{"formula": "α-cristobalite SiO2(101) surface with 4.9 single silanol groups per nm²", "case": "band of the bend of CH bonded to two C (mixed with the motion of the slab's own bonds; the 8th highest in wavenumber of 8 such; one mode per cell) at the reacting site after the step O-H* + SiPh(OMe)3 → O-SiPh(OMe)2* + MeOH, 1.6 nm² cell", "xc": "r2SCAN+rVV10", "remark": "such values missed their lab check in r2SCAN+rVV10; the product may have lower forms; less sure, as it couples to atoms that were held", "harmonic frequency [1/cm]": 718}
{"formula": "CH2OH on PF3-precovered Ru(0001) (2.9 PF3/nm²)", "case": "1.02 nm² cell", "xc": "RPBE//rev-vdW-DF2", "remark": "the same calculation in rev-vdW-DF2 missed its lab check on clean surfaces", "formation energy referenced to gas-phase CH4, H2O and H2 [eV]": 1.76, "adsorption energy difference from the bare surface (positive if weaker) [eV]": 0.05}
{"formula": "decomposition of surface-bound Mo(CH2CHCHCH2)3 to surface-bound Mo(CH2CHCHCH2)2(CH2CHCCH2) and H on Mo(110) with 11.4 coadsorbed O atoms per nm²", "case": "1.75 nm² cell", "xc": "rev-vdW-DF2", "remark": "this method missed its lab check on clean surfaces' barriers; the layer has a lower arrangement that the search missed; the barrier may be far too high, as the path may not begin at the reactant's lowest pose; the layer rearranges into a higher form than its reference, and a lower one may exist; any barrier to entering the layer is left out", "transition-state energy relative to the gas-phase reactant [eV]": -0.64}
{"formula": "amorphous 5:1:6 indium-gallium-zinc oxide", "case": "O atom (bonded to 2 In and 2 Zn; 3.87 Å from the defect) at interstitial H (charge -1; as a hydroxyl; nearest metals Zn at 2.5 Å, Zn at 2.6 Å, Ga at 2.6 Å, Zn at 2.7 Å and Zn at 3.0 Å)", "xc": "r2SCAN meta-GGA", "remark": "not checked against measurements; a learned potential made the glass; it may ionize in a larger cell; metals trap two of the electrons, and in HSE06 such forms are almost never as stable as charge +1; includes a lasting rearrangement of the glass; without the cell's charged background, about 0.2 eV higher per unit of positive charge; with the core hole its sign may differ", "O 1s BE shift (initial state only) vs. mean O BE of the defect-free film [eV]": -0.06, "initial-state chemical shift of the O 1s XPS binding energy from the same atom's defect-free value [eV]": -0.05}
{"formula": "polar Pca2₁ phase of ZrO2 with 6.25 cat.% Ho and compensating vacancies on 1.56% of O sites", "case": "stress-free, one quasi-random Zr30Ho2O63 cell", "xc": "DFT (PBEsol)", "remark": "not checked against measurements", "mean electronic dielectric constant": 5.43}
{"formula": "polar orthorhombic HfO2 (No. 29) with Y on 12.5% of cation sites, filling adjacent cation planes perpendicular to the b axis one after another, and compensating vacancies on 3.12% of O sites", "case": "stress-free, Hf28Y4O62 cell, single domain, axis 1 the long one and 3 along the polarization as counted from fluorite", "xc": "HSE06 hybrid DFT", "remark": "not checked against measurements", "piezoelectric coefficient e33 [C/m2]": -0.92, "piezoelectric coefficient e31 [C/m2]": -1.17, "piezoelectric coefficient e32 [C/m2]": -1.16, "piezoelectric coefficient e15 [C/m2]": -0.12, "piezoelectric coefficient e24 [C/m2]": 0.47}
{"formula": "ZnO", "case": "nitrogen-sulfur pair (N_O–S_O), charge +2, spin 1/2, about C1 symmetry, nucleus: Zn with 2 O at 1.85 to 1.86 Å, 1 N at 2.07 Å and 1 S at 2.38 Å, 2.07 Å from the atom with the most spin", "xc": "DD-PBE0 on HSE06 geometries", "⁶⁷Zn quadrupolar coupling constant C_Q [MHz]": 55.3, "spin density integrated over the atom's Voronoi cell [electrons]": 0.051}
{"formula": "monoclinic ZrO2", "sg": "P21/c", "case": "Nb on Zr's site next to Y on Zr's site, charge -1, spin 1/2, about C1 symmetry, nucleus: Zr with 7 O at 2.05 to 2.28 Å, 3.42 Å from the atom with the most spin", "xc": "DD-PBE0 on HSE06 geometries", "remark": "not checked against measurements", "e²qQ/h (⁹¹Zr) [MHz]": -23.3}
{"formula": "zinc-blende ZnS", "case": "gold-for-zinc substitution, net spin 1 μB at charge 0 and 0 μB at charge -1", "xc": "HISS", "remark": "from an extrapolated curve; such barriers missed their lab check, and real ones can be far lower", "classical hole capture barrier at charge -1 from the configuration coordinate diagram [eV]": 0.76}
{"formula": "InP", "case": "beryllium-sulfur pair (Be_In–S_P), charge 0, C3v symmetry", "xc": "r2SCAN meta-GGA", "mean bond length d_Be–P from the defect Be to its 3 nearest P atoms (64-atom host supercell, 1×1×1 k-mesh) [Å]": 2.247, "net spin magnetic moment [μB]": 0}
{"formula": "monoclinic InGaZnO4", "sg": "P2/m", "case": "nitrogen-vacancy pair (N_O–Vac_In), Ga and Zn ordered in rows, charge +1, spin 1/2, on the In site with 6 O at a mean 2.19 Å and the O site with 1 Ga and 3 In at a mean 2.15 Å, about C1 symmetry, nucleus: O with 1 N at 1.38 Å, 1 Ga at 2.11 Å and 2 In at 2.42 to 2.44 Å, 1.38 Å from the atom with the most spin", "xc": "r2SCAN on HSE06 geometries", "remark": "in a test radical the isotropic part was over 25% off the all-electron value", "¹⁷O A_iso [MHz]": -20.4, "¹⁷O anisotropic HFCC A_aniso (A∥ = A_iso + 2A_aniso) [MHz]": -19.1}
{"formula": "formation of Hacac* and Rh(acac)* from Rh(acac)2* and H* on Rh(100)", "case": "Hacac: acetylacetone (enol), acac: acetylacetonate", "xc": "rev-vdW-DF2", "remark": "this method missed its lab check; the saddle is only one stage's, and another may be higher; DFT didn't follow the whole path", "activation energy E_a (reference: reactants adsorbed separately) [eV]": 1.07}
{"formula": "AlF3", "case": "F primary knock-on atom (PKA), α-AlF3 structure, bonded to 2 Al, 176-atom cell at 0 K, kicked about 3° off the line of one of its bonds, towards that neighbour, 3° from pointing at a bonded neighbour, 124° from the c axis, on a line that passes 0.1 Å from the Al atom 1.8 Å ahead", "xc": "r2SCAN molecular dynamics", "remark": "the pseudopotentials are a few % off in the closest collision", "maximum excursion d_max of the primary knock-on atom (PKA) following a recoil of 51.4 eV [Å]": 0.97, "maximum excursion d_max of the primary knock-on atom (PKA) following a recoil of 56.3 eV [Å]": 0.99}
{"formula": "W(110) with half a monolayer of O adsorbed at three-fold hollows in a (2×1) pattern", "case": "reacted MoF6 (split into F5Mo (on O and W) and F (on W)), coverage 0.88 per nm²", "xc": "r2SCAN on r2SCAN+rVV10 geometries", "remark": "other products may be lower", "work function after adsorption [eV]": 5.72}
{"formula": "amorphous In-Ga-Zn oxide (In:Ga:Zn = 1:3:2)", "case": "In atom (bonded to 6 O; 3.93 Å from the defect) at interstitial H (charge -1; as a hydroxyl; nearest metals Ga at 2.5 Å, Zn at 2.5 Å, Zn at 2.6 Å, Ga at 2.7 Å and In at 2.9 Å)", "xc": "LAK on r2SCAN geometries", "remark": "such values missed their lab check, which had only other elements; a learned potential made the glass; metals trap two of the electrons, and in HSE06 such forms are almost never as stable as charge +1; includes a lasting rearrangement of the glass", "¹¹⁵In quadrupolar coupling constant C_Q [MHz]": -75}
{"formula": "zinc-blende SiGe", "case": "boron-vacancy pair (B_Si–Vac_Si), an ordered alloy, net spin 1 μB at charge 0 and 2 μB at charge -1", "xc": "r2SCAN meta-GGA", "remark": "the spin is unsure; the carrier changes its orbital on the way; from an extrapolated curve; such barriers missed their lab check, and real ones can be far lower", "classical barrier for electron capture at charge state 0 (configuration-coordinate diagram) [eV]": 0.80, "classical hole capture barrier at charge -1 from the configuration coordinate diagram [eV]": 0.34}
{"formula": "the reaction Si2Cl6* → SiCl2SiCl3* + Cl* on Si-terminated TaSi2(10-12) precovered with 15.7 F per nm²", "case": "1.53 nm² cell", "xc": "harmonic transition-state theory on r2SCAN+rVV10//rev-vdW-DF2", "remark": "the same calculation in rev-vdW-DF2 missed its lab check on clean surfaces' barriers; the surface itself rearranges; the layer rearranges into a lower form than its reference; the layer has a lower arrangement that the search missed; the barrier may be far too high, as the path may not begin at the reactant's lowest pose; counts from the reactant's rearranged layer; the top may be too high, as its layer is in a higher form than the reactant's; the search may have missed a lower arrangement of the layer; may include a further rebuilding of the surface; no saddle was found on the path; may be too fast, as any rise to the separated fragments isn't counted", "log10(k_1/s⁻¹), forward step, T = 200 °C": -13.5, "log10(k_1/s⁻¹), forward step, T = 300 °C": -8.7, "log10(k_1/s⁻¹), forward step, T = 400 °C": -5.3}
{"formula": "zircon-type HfSiO4", "case": "titanium-for-hafnium substitution, net spin 1 μB at charge -1 and 2 μB at charge -2", "xc": "HISS", "remark": "such values missed their lab check", "structural relaxation energy of the q = -1 state from the atomic positions of the q = -2 state [eV]": 1.24, "S (q = -1, from the q = -2 geometry)": 25, "effective phonon energy at charge -1, -1/-2 configuration coordinate [meV]": 44, "structural relaxation energy of the q = -2 state from the atomic positions of the q = -1 state [eV]": 1.28, "S (q = -2, from the q = -1 geometry)": 27, "effective phonon energy at charge -2, -1/-2 configuration coordinate [meV]": 40}
{"formula": "amorphous Y2Si2O7", "case": "reaction Y-O + NH3 → Y-NH2 + H-O of one molecule with one Y-O bond, at one 2.39 Å bond picked for a low transition state, with the attacked Y bonded to 8 O, and the leaving O to 1 Si and 2 Y at angles of 92° and 112° to the bond", "xc": "rev-vdW-DF2 on r2SCAN+rVV10 geometries", "remark": "barely checked against measurements; a learned potential made the glass; other bonds change too; probably about 0.2 eV too low, to judge by coupled cluster on molecules; the search is unsure in glasses with a metal", "TS energy (relative to the isolated molecule and bare glass) [eV]": 0.32, "activation energy relative to the molecule's lowest-energy state next to the bond [eV]": 0.48}
{"formula": "amorphous 1:4:1 indium-gallium-zinc oxide", "case": "O atom (neighbours Ga at 1.83 Å (which has 4 O), Ga at 1.92 Å (5 O), Ga at 1.98 Å (5 O)), defect-free, quenched sample 1, 1 eV broadening, energy scale calibrated to ZnO's measured peak", "xc": "LAK with a full core hole on r2SCAN geometries", "remark": "such values missed their lab check; a learned potential made the glass", "O K-edge absorption onset at a cross section of 0.25 Mb [eV]": 532.45, "absorption-weighted mean photon energy ⟨E⟩ at the O K edge from 528 to 548 eV [eV]": 539.06, "O K-edge NEXAFS peak position (1st of 4) [eV]": 535.0, "energy of the 2nd of 4 peaks in the O K-edge XANES [eV]": 538.3, "photon energy at the 3rd of 4 O K-edge absorption maxima [eV]": 542.2, "X-ray absorption peak energy E_p (O K edge, 4th of 4 peaks) [eV]": 545.8}
{"formula": "a shorted capacitor of wurtzite Zn0.67Mg0.33O (0001) between Re(0001) electrodes", "case": "8 cation planes thick, ordered alloy with zigzag chains of the rarer cation, hcp Re strained to fit the film, single domain", "xc": "r2SCAN+rVV10", "remark": "not checked against measurements; an interface reacted; a band edge is near the Fermi level in r2SCAN+rVV10, so carriers may spill into the film", "mid-film out-of-plane polarization as a fraction of the bulk value [%]": 102}
{"formula": "Ruddlesden-Popper Sr4Ti3O10 with 2 K for Sr and 2 Ta for Ti in 2 formula units", "case": "lowest arrangement found, stress-free, space group C2, the ideal Ruddlesden-Popper cell's axes a ≤ b", "xc": "DFT-LDA", "remark": "not checked against measurements; the Ruddlesden-Popper cell can't hold tilts that may lower it; the cell is polar, so this may be a frozen ferroelectric's response; includes local shifts around the defects", "point-charge polarization with formal ionic charges [μC cm⁻²]": 6.2}
{"formula": "F/NH-terminated a-Si3N4 (4.3 F/nm², 4.3 NH/nm²)", "case": "etch step (*N)SiF3 + CHF3(g) → *N(CHF2) + SiF4(g) (CHF3 breaking the last Si-N back bond; once the site has reacted with 2 HF), at the Si that starts bonded to F at 1.57, F at 1.58, F at 1.58 and N at 1.67 Å, whose 1.67 Å bond breaks, 1.16 nm² cell", "xc": "r2SCAN+rVV10", "remark": "one patch of a glass that a learned potential made; one site of one small amorphous model; the surface is metastable, as it has a lower form", "Hirshfeld charge on the reacting Si atom at the transition state [e]": 0.50, "Hirshfeld charge on the reacting C atom at the transition state [e]": 0.33, "Hirshfeld charge on the reacting F atom at the transition state [e]": -0.26}
{"formula": "α-phase Ga2O3 (space group R-3c) with 3.12% of the Ga atoms replaced by In (1.3×10²¹ cm⁻³)", "case": "periodic array of neutral dopants, at the undoped r2SCAN lattice, no spin-orbit coupling", "xc": "HSE06 on r2SCAN geometries", "remark": "not checked against measurements", "electron–dopant coupling strength (RMS matrix element × cell volume, Δk = 0.70 Å⁻¹, 1.31 eV from the CB edge) [eV Å³]": 13}
{"formula": "θ-Al2O3", "sg": "C2/m", "case": "Zn migration by the interstitial mechanism, path: the lowest for long-range travel along one line, charge 0", "xc": "DFT (PBEsol)", "remark": "a rival form or path lies close; not checked against measurements", "activation volume for migration (positive when the barrier increases with pressure) [Å^3]": 4.5, "∂E_m/∂ε_biax in the (001) plane, tensile strain positive [meV/%]": -48, "slope of the hopping barrier versus tensile strain for uniaxial loading along [100] [meV/%]": -25}
{"formula": "reaction AlH3(N(CH3)3)* → AlH2(N(CH3)3)* + H* on Al/Ni-terminated NiAl(110) precovered with 2.1 PF3 per nm²", "case": "0.94 nm² cell", "xc": "harmonic transition-state theory on RPBE//rev-vdW-DF2", "remark": "may be too fast, as any rise to the separated fragments isn't counted", "log10(k_1/s⁻¹), forward step, T = 200 °C": 11.3, "log10(k_1/s⁻¹), forward step, T = 300 °C": 11.6, "log10(k_1/s⁻¹), forward step, T = 400 °C": 11.7, "log10 γ (reaction probability per gas-phase collision with the surface, no blocking by the layer, 300 °C)": 0.0}
{"formula": "bixbyite In2O3", "sg": "Ia-3", "case": "nitrogen-vacancy pair (N_O–Vac_In), charge +1, spin 1/2, on the In site with 6 O at a mean 2.19 Å, about C1 symmetry, nucleus: N with 2 O at 1.36 to 1.37 Å, part of the defect and with the most spin", "xc": "r2SCAN on HSE06 geometries", "remark": "this charge is never the stable one", "quadrupolar coupling constant C_Q for nitrogen-14 [MHz]": 5.06, "spin density integrated over the atom's Voronoi cell [electrons]": 0.698}
{"formula": "wurtzite AlN with 16.7% Zn and 16.7% Hf on the cation sublattice", "case": "(0001) film at +3% biaxial strain, one quasi-random Al32Zn8Hf8N48 cell, lowest unconstrained path found for polarization reversal in 48 formula units", "xc": "r2SCAN+rVV10", "transition-state cell volume normalised by the number of cation sites [Å^3]": 23.18, "(c/a)_TS": 1.476, "computed VBM–CBM gap (at the transition state) [eV]": 2.04}
{"formula": "clean (10-10) facet of AlN", "case": "ordered monolayer of the carboxylic acid C7HF5O2 (R-COOH → RCOO* + H*, R = pentafluorophenyl, H* on a surface anion)", "xc": "optB88-vdW on rev-vdW-DF2 geometries", "remark": "not checked against measurements; a small difference, which magnifies errors", "differential reaction energy per molecule from 2.59 to 3.24 molecules/nm² (negative = favorable) [eV]": -5.9, "differential reaction energy per molecule from 3.24 to 4.32 molecules/nm² (negative = favorable) [eV]": -3.3}
{"formula": "indium gallium oxide (amorphous, 2 In per 1 Ga)", "case": "In atom (bonded to 6 O; 3.61 Å from the defect) at interstitial H (charge -1; as H on metal; nearest metals Ga at 1.6 Å, In at 2.1 Å, Ga at 3.0 Å, Ga at 3.1 Å and Ga at 3.4 Å)", "xc": "LAK on r2SCAN geometries", "remark": "such values missed their lab check, which had only other elements; a learned potential made the glass; usually not the lowest form at this charge", "¹¹⁵In quadrupolar coupling constant C_Q [MHz]": -179}
{"formula": "W(001)/Hf0.5Zr0.5O2 (orthorhombic)/W(001) + 6.0 O/nm²", "case": "O atom (bonded to 1 Hf at 2.05 Å and 2 W at 2.07 to 2.14 Å; 0.1 Å from the defect's centre; 1.4 Å outside the electrode's outer plane that the polarization points away from) at an O vacancy (1.4 Å outside the electrode's outer plane that the polarization points away from) in a stack", "xc": "PBEsol ΔSCF on r2SCAN geometries", "remark": "atoms' shifts narrowly missed their lab check; one small model of the interface; the stack has a lower, rebuilt form; atoms move off their sites; the defect has rebonded away from its first site; the oxide's binding energies are probably too high", "Fermi-level-referenced O 1s binding energy (calibrated with one measured line) [eV]": 530.73}
{"formula": "pristine β-Ga2O3(010)", "case": "surface Ga atom (bonded to 3 O, and to Cl of the adsorbate; 0.1 Å below the adsorbate-free surface's top heavy atom; Ga-O 1.76 to 1.87 Å, Ga-adsorbate Cl 2.36 Å) beside reacted SiMe3Cl (split into C3H9Si (on O) and Cl (on Ga)), coverage 0.73 per nm²", "xc": "HSE06 ΔSCF on r2SCAN+rVV10 geometries", "remark": "its lab check passed, but had no case like this; the surface is metastable, as it has a lower form; other products may be lower", "ΔE_B(Ga 2p3/2) relative to the substrate line [eV]": 0.09}